DFT results

AlSb (110) surface, 17.6 Å thick film; PBEsol; CBM depth below vacuum: 4.20 eV [lab value: electron affinity 3.6 eV (single crystal, (110) face, 300 K)]
anatase HfO2 (001) surface, 7.9 Å thick film; r2SCAN; CBM depth below vacuum: 1.99 eV [lab value: HfO2 (phase not stated): electron affinity 2.5 eV]
Li4SSe (11-20) surface (R-3m, no. 166), 6.2 Å thick film; PBE+D4; CBM depth below vacuum: 2.39 eV
Cd2SSe (Pmn21), (100) surface, 4.2 Å film; HSE06@PBE; CBM depth below vacuum: 3.63 eV